DFT (PBEsol) gives MgZn2O3 (space group #156) a ΔEf of -1.85 eV/atom.